{"formula": "second transition state in the aqueous cleavage of the Si-C bond of Si(OH)2F-CH2SiH3 (a cluster model of SiC or SiCO) by H3PO4", "case": "3 further explicit waters, etchant at 1 mol/L, associative path; at this point: Si-C breaks and 2 H transfers", "xc": "ωB97M-V/SMD//B3LYP-D4", "Wiberg index of the scissile Si–C bond to the leaving group": 0.53, "net atomic charge of the silicon centre from intrinsic atomic orbitals [e]": 1.88, "leaving-carbon IAO charge [e]": -1.12}